Relaxed structures from a DFT study of Ru on Si's site at the 90° Shockley partial in Si (Fd-3m)

They can include metastable forms and reference structures, such as a clean host or a free molecule. Learned potentials proposed many of the starting structures, and made any amorphous part.

The defect in the dipole's cell (RuSi575), relaxed in r2SCAN:
576
Lattice="18.8602 -18.9094 0.0129 21.0645 18.9094 -0.0214 0 0 15.3992" pbc="T T T"
Si 19.635 -16.15 0.023
Si 21.824 -15.352 0.022
Si 15.072 -12.988 0.018
Si 21.734 -12.996 0.015
Si 17.294 -12.197 0.019
Si 23.918 -12.171 0.012
Si 10.553 -9.859 0.019
Si 17.266 -9.831 0.014
Si 23.89 -9.832 0.006
Si 19.492 -9.048 0.012
Si 19.527 -6.686 0.012
Si 28.316 -5.986 0.005
Si 8.257 -5.884 0.012
Si 15.073 -5.89 0.006
Si 21.757 -5.898 0.008
Si 28.325 -3.658 0.004
Si 34.755 -3.584 0.017
Si 8.181 -3.511 0.001
Si 15.173 -3.524 0.004
Si 21.873 -3.538 0.011
Si 30.522 -2.92 0.041
Si 3.669 -2.76 0.023
Si 24.116 -2.751 0.005
Si 17.449 -2.75 0.004
Si 17.756 -0.401 0.013
Si 36.591 -0.406 0.027
Si 1.066 0.395 0.039
Si 20 0.4 -0.001
Si 34.008 2.736 0.028
Si 7.339 2.788 0.002
Si 20.276 2.751 0.007
Si 13.749 2.896 0.015
Si 22.531 3.539 0.01
Si 15.959 3.61 0.006
Si 36.223 3.557 0.005
Si 29.399 5.78 0.046
Si 16.017 5.946 0.006
Si 22.628 5.899 0.006
Si 18.227 6.718 0.002
Si 24.876 6.666 0.013
Si 31.622 6.651 0.009
Si 24.898 9.036 0.006
Si 18.243 9.066 0.004
Si 13.843 9.829 0.014
Si 27.133 9.82 0.017
Si 20.453 9.853 -0.001
Si 13.812 12.163 0.038
Si 20.412 12.209 -0.002
Si 27.102 12.198 0.003
Si 15.992 12.979 0.002
Si 22.623 12.994 -0.002
Si 22.523 15.353 -0.003
Si 18.065 16.148 0.002
Si 3.335 -0.401 0.086
Si 7.625 0.425 0.075
Si 34.332 0.372 0.052
Si 29.419 3.36 0.115
Si 13.354 0.614 0.263
Si 30.653 -0.609 0.371
Si 11.138 0.615 1.255
Si 11.72 -3.422 1.807
Si 10.582 2.866 1.759
Si 16.319 -16.135 1.947
Si 18.522 -15.341 1.948
Si 18.425 -12.982 1.942
Si 25.023 -12.964 1.923
Si 13.912 -12.236 1.943
Si 20.633 -12.194 1.938
Si 13.902 -9.848 1.933
Si 20.603 -9.836 1.934
Si 27.184 -9.826 1.903
Si 16.14 -9.051 1.941
Si 29.401 -9.103 1.921
Si 9.434 -9.04 1.945
Si 22.813 -9.036 1.933
Si 29.389 -6.785 1.924
Si 16.173 -6.677 1.941
Si 22.85 -6.682 1.931
Si 9.435 -6.635 1.932
Si 18.42 -5.9 1.936
Si 25.07 -5.896 1.922
Si 11.687 -5.821 1.871
Si 18.528 -3.537 1.938
Si 25.187 -3.537 1.924
Si 27.419 -2.753 1.948
Si 33.657 -2.766 1.929
Si 14.06 -2.697 1.908
Si 20.781 -2.747 1.926
Si 33.03 -0.465 1.865
Si 21.081 -0.398 1.911
Si 23.367 0.38 1.859
Si 37.684 0.412 1.923
Si 23.654 2.732 1.917
Si 4.072 2.759 1.937
Si 16.975 2.76 1.934
Si 32.748 3.427 1.934
Si 25.958 3.462 1.918
Si 6.225 3.604 1.906
Si 19.203 3.55 1.931
Si 12.716 3.73 1.919
Si 26.01 5.845 1.922
Si 32.743 5.828 1.928
Si 19.301 5.907 1.927
Si 12.737 6.037 1.927
Si 14.949 6.746 1.93
Si 21.528 6.697 1.927
Si 8.341 6.761 1.86
Si 28.275 9.016 1.938
Si 14.948 9.076 1.938
Si 21.555 9.058 1.926
Si 23.782 9.841 1.926
Si 17.145 9.861 1.927
Si 17.101 12.206 1.926
Si 23.751 12.208 1.925
Si 19.296 12.996 1.922
Si 25.975 13.004 1.928
Si 19.19 15.347 1.916
Si 21.38 16.145 1.918
Si 21.058 18.503 1.931
Si 31.569 -5.989 1.987
Si 31.527 -3.656 2.012
Si 4.826 -3.538 1.951
Si 7.05 -2.708 1.958
Si 14.537 -0.37 2.009
Si 28.125 -0.445 1.98
Si 4.468 0.411 2.006
Si 16.757 0.405 1.959
Si 30.546 2.358 2.029
Si 28.271 6.61 1.959
Si 6.784 -0.341 2.11
Ru 30.609 0.018 2.523
Si 11.236 -0.341 3.465
Si 26.663 0.325 3.713
Si 34.275 0.389 3.744
Si 9.47 3.68 3.695
Si 26.092 -9.069 3.836
Si 12.779 -9.026 3.849
Si 26.099 -6.739 3.846
Si 12.794 -6.626 3.826
Si 34.769 -3.565 3.848
Si 21.864 -3.545 3.843
Si 24.096 -2.758 3.836
Si 10.657 -2.647 3.755
Si 24.395 -0.412 3.788
Si 36.572 -0.403 3.808
Si 34.003 2.749 3.834
Si 13.691 2.784 3.825
Si 20.287 2.751 3.85
Si 22.543 3.535 3.837
Si 36.225 3.551 3.849
Si 22.639 5.9 3.843
Si 9.452 6.005 3.762
Si 18.21 6.695 3.849
Si 24.889 6.671 3.838
Si 11.645 6.771 3.849
Si 18.233 9.047 3.846
Si 24.915 9.051 3.843
Si 20.443 9.841 3.849
Si 20.404 12.198 3.846
Si 27.145 12.246 3.847
Si 15.997 12.993 3.848
Si 22.613 12.985 3.846
Si 22.506 15.342 3.842
Si 18.08 16.157 3.834
Si 19.643 -16.144 3.874
Si 21.831 -15.343 3.873
Si 15.075 -12.994 3.864
Si 21.735 -12.991 3.864
Si 17.296 -12.203 3.866
Si 23.928 -12.195 3.857
Si 10.551 -9.867 3.866
Si 23.893 -9.851 3.854
Si 17.268 -9.839 3.86
Si 19.493 -9.054 3.858
Si 19.527 -6.694 3.854
Si 28.316 -6.038 3.852
Si 15.057 -5.865 3.864
Si 21.752 -5.9 3.851
Si 8.32 -5.804 3.865
Si 28.34 -3.73 3.85
Si 15.132 -3.488 3.869
Si 8.306 -3.388 3.856
Si 3.644 -2.768 3.866
Si 30.449 -2.777 3.929
Si 17.428 -2.738 3.863
Si 3.32 -0.407 3.876
Si 17.738 -0.389 3.917
Si 1.084 0.405 3.853
Si 13.436 0.427 3.901
Si 20.014 0.399 3.863
Si 27.052 2.664 3.869
Si 7.295 2.89 3.857
Si 29.401 3.321 3.9
Si 15.908 3.558 3.854
Si 29.392 5.76 3.884
Si 15.995 5.911 3.853
Si 31.617 6.639 3.854
Si 11.637 9.091 3.853
Si 13.848 9.837 3.864
Si 27.155 9.85 3.852
Si 13.822 12.167 3.882
Si 7.698 0.6 4.126
Si 29.718 -0.565 4.618
Si 9.905 0.605 5.126
Si 27.585 -0.649 5.62
Si 10.448 2.848 5.628
Si 11.709 -3.431 5.74
Si 33.407 -0.405 5.741
Si 23.353 0.397 5.734
Si 37.69 0.406 5.733
Si 8.358 6.746 5.712
Si 16.304 -16.144 5.798
Si 18.511 -15.353 5.801
Si 18.415 -12.994 5.794
Si 25.024 -12.946 5.796
Si 13.945 -12.197 5.788
Si 20.623 -12.208 5.791
Si 20.586 -9.854 5.786
Si 13.918 -9.822 5.773
Si 27.196 -9.829 5.756
Si 22.792 -9.066 5.778
Si 29.402 -9.066 5.788
Si 9.43 -9.047 5.789
Si 16.154 -9.041 5.783
Si 16.184 -6.674 5.778
Si 22.809 -6.722 5.779
Si 29.398 -6.744 5.795
Si 9.431 -6.645 5.787
Si 25.017 -5.96 5.771
Si 31.583 -5.951 5.807
Si 18.43 -5.9 5.778
Si 11.68 -5.829 5.764
Si 4.81 -3.554 5.782
Si 25.069 -3.63 5.775
Si 31.559 -3.61 5.827
Si 18.541 -3.541 5.774
Si 27.275 -2.94 5.763
Si 33.699 -2.766 5.78
Si 7.02 -2.71 5.773
Si 14.02 -2.692 5.817
Si 20.794 -2.746 5.77
Si 21.1 -0.398 5.77
Si 4.307 0.405 5.828
Si 16.602 0.41 5.841
Si 23.626 2.748 5.769
Si 4.077 2.771 5.786
Si 16.964 2.753 5.78
Si 19.2 3.542 5.771
Si 25.905 3.507 5.759
Si 32.864 3.524 5.793
Si 6.235 3.627 5.801
Si 12.663 3.582 5.752
Si 12.706 5.927 5.758
Si 19.3 5.902 5.772
Si 25.99 5.876 5.769
Si 32.787 5.894 5.78
Si 28.251 6.629 5.78
Si 14.917 6.703 5.776
Si 21.53 6.687 5.769
Si 14.932 9.045 5.783
Si 21.555 9.049 5.77
Si 28.267 9.026 5.775
Si 17.138 9.833 5.768
Si 23.782 9.829 5.769
Si 17.104 12.179 5.759
Si 23.746 12.196 5.768
Si 19.295 12.992 5.769
Si 25.968 12.99 5.769
Si 19.193 15.35 5.762
Si 21.386 16.147 5.767
Si 21.092 18.511 5.758
Si 6.519 -0.375 5.887
Si 14.277 -0.332 5.945
Si 30.638 2.697 5.881
Si 31.219 0.396 6.157
Si 9.81 -0.374 7.314
Si 10.405 -2.681 7.599
Si 26.706 0.344 7.586
Si 34.492 0.383 7.644
Si 9.466 3.672 7.587
Si 9.443 5.995 7.638
Si 19.64 -16.149 7.726
Si 21.828 -15.35 7.724
Si 15.073 -12.988 7.719
Si 21.737 -12.993 7.716
Si 17.294 -12.198 7.72
Si 23.923 -12.166 7.712
Si 10.549 -9.859 7.718
Si 17.263 -9.833 7.714
Si 23.896 -9.824 7.706
Si 19.488 -9.051 7.711
Si 12.786 -9.047 7.699
Si 26.104 -9.046 7.682
Si 12.815 -6.662 7.676
Si 19.517 -6.69 7.71
Si 26.121 -6.707 7.695
Si 8.255 -5.883 7.711
Si 15.072 -5.891 7.705
Si 21.744 -5.903 7.705
Si 28.333 -5.944 7.715
Si 28.374 -3.601 7.722
Si 34.795 -3.621 7.68
Si 8.179 -3.51 7.701
Si 15.174 -3.525 7.702
Si 21.847 -3.543 7.706
Si 3.668 -2.762 7.723
Si 17.45 -2.751 7.7
Si 24.079 -2.758 7.697
Si 17.76 -0.402 7.706
Si 24.416 -0.411 7.651
Si 36.703 -0.404 7.682
Si 1.07 0.396 7.746
Si 20.005 0.4 7.682
Si 27.024 2.698 7.67
Si 34.016 2.722 7.722
Si 7.339 2.788 7.703
Si 20.274 2.751 7.7
Si 13.753 2.894 7.713
Si 29.335 3.437 7.738
Si 22.527 3.539 7.695
Si 15.963 3.608 7.703
Si 36.226 3.558 7.713
Si 29.363 5.831 7.717
Si 16.02 5.945 7.7
Si 22.627 5.899 7.698
Si 31.61 6.649 7.702
Si 11.649 6.736 7.677
Si 18.231 6.717 7.699
Si 24.874 6.668 7.698
Si 24.896 9.037 7.699
Si 11.644 9.058 7.682
Si 18.244 9.066 7.698
Si 13.842 9.841 7.703
Si 20.455 9.85 7.697
Si 27.132 9.816 7.704
Si 13.814 12.18 7.72
Si 20.413 12.206 7.695
Si 27.101 12.196 7.697
Si 16.011 12.953 7.683
Si 22.624 12.992 7.696
Si 22.522 15.352 7.695
Si 18.092 16.142 7.69
Si 30.581 -2.848 7.812
Si 3.336 -0.402 7.789
Si 7.622 0.425 7.777
Si 13.361 0.612 7.963
Si 31.116 -0.613 8.339
Si 11.143 0.614 8.953
Si 33.304 -0.598 9.397
Si 11.722 -3.42 9.507
Si 10.584 2.865 9.458
Si 18.422 -12.988 9.642
Si 25.023 -12.966 9.622
Si 13.897 -12.249 9.641
Si 20.629 -12.199 9.638
Si 13.893 -9.857 9.632
Si 20.595 -9.843 9.633
Si 27.184 -9.829 9.602
Si 16.133 -9.059 9.64
Si 29.402 -9.108 9.617
Si 9.431 -9.036 9.644
Si 22.803 -9.046 9.632
Si 29.395 -6.79 9.62
Si 16.166 -6.682 9.641
Si 22.829 -6.696 9.629
Si 9.434 -6.632 9.631
Si 18.413 -5.904 9.636
Si 25.043 -5.916 9.619
Si 11.688 -5.819 9.57
Si 25.13 -3.565 9.621
Si 18.518 -3.54 9.639
Si 33.733 -2.888 9.623
Si 27.343 -2.795 9.644
Si 14.064 -2.696 9.608
Si 20.767 -2.749 9.628
Si 21.044 -0.397 9.619
Si 27.578 -0.435 9.59
Si 23.306 0.394 9.578
Si 37.682 0.405 9.638
Si 23.624 2.742 9.619
Si 4.072 2.757 9.639
Si 16.981 2.76 9.634
Si 32.731 3.393 9.635
Si 19.21 3.549 9.633
Si 25.916 3.493 9.618
Si 6.225 3.602 9.607
Si 12.719 3.728 9.618
Si 32.72 5.808 9.624
Si 19.304 5.907 9.628
Si 25.992 5.869 9.623
Si 12.74 6.034 9.624
Si 14.952 6.745 9.623
Si 21.533 6.693 9.628
Si 8.341 6.759 9.559
Si 28.267 9.033 9.635
Si 14.951 9.074 9.625
Si 21.556 9.055 9.627
Si 23.784 9.837 9.627
Si 17.15 9.855 9.625
Si 17.107 12.198 9.624
Si 23.749 12.205 9.626
Si 19.3 12.992 9.622
Si 25.975 12.998 9.628
Si 19.196 15.343 9.618
Si 21.383 16.143 9.621
Si 21.058 18.501 9.641
Si 16.32 -16.141 9.65
Si 18.522 -15.345 9.651
Si 31.586 -6.022 9.692
Si 31.568 -3.701 9.731
Si 4.823 -3.542 9.653
Si 7.048 -2.709 9.659
Si 14.548 -0.369 9.71
Si 4.459 0.408 9.714
Si 16.772 0.405 9.661
Si 30.38 2.655 9.72
Si 28.251 6.637 9.653
Si 6.778 -0.343 9.813
Si 29.769 0.353 9.953
Si 11.24 -0.341 11.163
Si 34.208 0.34 11.433
Si 9.471 3.676 11.393
Si 26.084 -9.081 11.533
Si 12.777 -9.025 11.549
Si 26.083 -6.755 11.541
Si 12.794 -6.625 11.526
Si 28.297 -6.058 11.538
Si 28.316 -3.753 11.541
Si 21.846 -3.549 11.548
Si 24.069 -2.76 11.541
Si 10.659 -2.647 11.454
Si 24.3 -0.405 11.53
Si 36.527 -0.414 11.512
Si 26.514 0.37 11.496
Si 33.979 2.712 11.537
Si 13.693 2.784 11.525
Si 36.205 3.535 11.542
Si 9.451 6 11.46
Si 11.644 6.764 11.545
Si 11.638 9.082 11.548
Si 22.611 12.983 11.55
Si 22.502 15.341 11.549
Si 18.089 16.151 11.543
Si 19.64 -16.149 11.576
Si 21.827 -15.347 11.574
Si 15.062 -13.008 11.562
Si 21.73 -12.997 11.564
Si 17.286 -12.213 11.564
Si 23.923 -12.201 11.556
Si 10.548 -9.864 11.564
Si 23.885 -9.859 11.553
Si 17.261 -9.847 11.56
Si 19.486 -9.06 11.557
Si 19.519 -6.699 11.555
Si 15.057 -5.864 11.565
Si 21.742 -5.905 11.552
Si 8.319 -5.803 11.566
Si 34.796 -3.602 11.579
Si 15.133 -3.487 11.571
Si 8.306 -3.388 11.556
Si 3.641 -2.771 11.57
Si 17.43 -2.737 11.569
Si 3.307 -0.411 11.585
Si 17.745 -0.388 11.63
Si 1.063 0.398 11.574
Si 13.441 0.427 11.6
Si 20.024 0.399 11.591
Si 26.989 2.699 11.577
Si 20.288 2.752 11.56
Si 7.296 2.888 11.557
Si 22.543 3.535 11.557
Si 15.911 3.559 11.553
Si 29.357 5.833 11.606
Si 15.996 5.913 11.551
Si 22.639 5.9 11.553
Si 31.609 6.643 11.556
Si 18.212 6.697 11.552
Si 24.889 6.672 11.556
Si 18.232 9.05 11.552
Si 24.914 9.051 11.551
Si 13.855 9.809 11.562
Si 20.443 9.841 11.552
Si 27.155 9.848 11.562
Si 13.837 12.129 11.581
Si 20.401 12.199 11.551
Si 27.145 12.244 11.552
Si 16.008 12.964 11.56
Si 30.451 -2.893 11.652
Si 29.316 3.443 11.659
Si 7.7 0.597 11.826
Si 29.868 -0.649 12.104
Si 9.907 0.604 12.824
Si 27.715 -0.628 13.224
Si 10.448 2.848 13.327
Si 11.71 -3.431 13.44
Si 27.287 -2.912 13.443
Si 8.355 6.738 13.41
Si 16.29 -16.152 13.495
Si 18.501 -15.359 13.497
Si 18.409 -12.999 13.492
Si 25.021 -12.951 13.495
Si 13.941 -12.2 13.486
Si 20.618 -12.211 13.489
Si 20.584 -9.855 13.485
Si 13.917 -9.824 13.472
Si 27.189 -9.84 13.453
Si 22.792 -9.065 13.477
Si 29.396 -9.083 13.482
Si 9.431 -9.046 13.493
Si 16.153 -9.042 13.483
Si 29.387 -6.765 13.482
Si 16.185 -6.675 13.479
Si 22.812 -6.718 13.477
Si 9.432 -6.645 13.487
Si 25.021 -5.951 13.466
Si 31.591 -6.025 13.51
Si 18.431 -5.9 13.482
Si 11.681 -5.828 13.465
Si 31.564 -3.707 13.514
Si 4.81 -3.555 13.484
Si 25.08 -3.616 13.466
Si 18.544 -3.54 13.481
Si 33.676 -2.789 13.485
Si 7.021 -2.711 13.473
Si 14.02 -2.691 13.518
Si 20.798 -2.746 13.484
Si 21.116 -0.399 13.511
Si 33.352 -0.433 13.486
Si 4.309 0.403 13.528
Si 16.6 0.413 13.547
Si 23.381 0.392 13.515
Si 37.612 0.389 13.463
Si 23.633 2.745 13.493
Si 4.076 2.768 13.486
Si 16.963 2.756 13.483
Si 19.2 3.544 13.478
Si 25.913 3.502 13.508
Si 32.856 3.52 13.488
Si 6.234 3.624 13.5
Si 12.663 3.582 13.452
Si 12.706 5.927 13.458
Si 19.3 5.904 13.476
Si 25.993 5.873 13.493
Si 32.784 5.891 13.478
Si 28.251 6.635 13.53
Si 14.918 6.698 13.478
Si 21.53 6.688 13.476
Si 14.934 9.038 13.49
Si 21.554 9.05 13.475
Si 28.267 9.03 13.497
Si 17.136 9.834 13.479
Si 23.782 9.829 13.476
Si 17.1 12.182 13.484
Si 23.745 12.196 13.471
Si 19.29 12.996 13.476
Si 25.968 12.989 13.473
Si 19.187 15.355 13.478
Si 21.38 16.148 13.476
Si 21.044 18.507 13.475
Si 6.52 -0.376 13.586
Si 14.275 -0.331 13.647
Si 30.622 2.715 13.559
Si 31.135 0.397 13.709
Si 9.812 -0.374 15.012
Si 10.405 -2.681 15.298
Si 9.466 3.672 15.286
Si 9.442 5.994 15.338
Si 26.096 -9.059 15.379
Si 12.789 -9.046 15.4
Si 12.816 -6.661 15.375
Si 26.106 -6.725 15.39
Si 24.582 -0.425 15.383
Si 26.99 0.279 15.355
Si 27.103 2.656 15.387
Si 11.647 6.737 15.378
Si 11.64 9.059 15.384
